Computed values

SiGe3C4 (Pm-3m, #221); GFN1-xTB (tight binding) (remark: doubtful: the cell and its end members may not have kept one structure); enthalpy of mixing ΔH_mix from the Fm-3m end members GeC and SiC -32.86 meV atom⁻¹